According to rev-vdW-DF2, the Al-terminated Ni$_2$Al$_3$(10$\bar{1}$1) surface with adsorbed Al(CH$_3$CH(CH$_2$)CH$_3$)Cl has a shortest Al(adsorbate)–Al(surface) bond length of 2.67 Å, a closest Cl(ads)–Al(surf) contact of 2.35 Å, an Al-C bond length of the adsorbed species of 2.00 Å, a d$_{max}$(C-C) within the adsorbate of 1.54 Å and an Al-Cl bond length of the adsorbed species of 2.42 Å.
At the rev-vdW-DF2 level, Al(CH$_3$CH(CH$_2$)CH$_3$)2I adsorbed on the aluminum-terminated (110) face of D0₂₃-type ZrAl$_3$ (remark: some starts fell apart, so it may be short-lived) shows a shortest Al(adsorbate)–Al(surface) bond length of 2.65 Å, a closest Al(ads)–Zr(surf) contact of 2.98 Å, a closest C(ads)–Al(surf) contact of 2.26 Å, a closest I(ads)–Al(surf) contact of 2.78 Å, a maximum Al-C bond length within the adsorbate of 2.24 Å and a d$_{max}$(C-C) within the adsorbate of 1.54 Å.
According to rev-vdW-DF2, AlH(CH3)2 adsorbed on Al-terminated θ-CuAl2(001) precovered with 2.2 dmap per nm² (1.83 nm² cell, dmap: 1-dimethylamino-2-propoxide) (remark: the layer rearranges into a higher form than its reference, and a lower one may exist) has a shortest Al(adsorbate)–Al(surface) bond length of 3.17 Å, a closest H(ads)–Al(surf) contact of 1.75 Å, a maximum Al-C bond length within the adsorbate of 1.99 Å and an Al-H bond length of the adsorbed species of 1.70 Å.